formula; space group; method; remark; net moment [μB/atom]; lab value
(C6H16O2N2)(HI2O6)(IO3); P21; r²SCAN+rVV10; -; 0.00; -
HfCuGa; P63/mmc; MS2; -; 0.00; -
Nd3Au3Bi4; I-43d; r²SCAN; 4f moments left out; 0.00; -
HfTiN; Cmmm; r²SCAN; -; 0.00; -
LaRuSi; P4/nmm; r²SCAN; -; 0.00; -
L12 Ni3Pt; -; r²SCAN; -; 0.71; "saturation moment per atom = 0.38 μB (Cu3Au type (L1_2), ordered, annealed, ordered; extrapolated to 0 K)"
LiVF3; R3c; r²SCAN+U; -; 0.60; -
half-Heusler magnesium silver antimonide; -; r²SCAN; -; 0.00; -